First-principles data

Nb$_2$Se$_2$S [P2$_1$/m, monoclinic] by r²SCAN -> plasma frequency 1.87 eV, rms Fermi velocity 2.77 ×10⁵ m/s, resistivity times mean free path 41.7 ×10⁻¹⁶ Ω m², lowest plasma frequency 1.00 eV, highest plasma frequency 2.53 eV, resistivity times mean free path along best axis 25.5 ×10⁻¹⁶ Ω m²
Mg$_2$Cr$_3$O$_8$ [P$\bar{1}$, triclinic] by r2SCAN+U -> elastic constant (C45) 2.9 GPa, elastic constant (C46) 0.6 GPa, elastic constant (C56) -14.8 GPa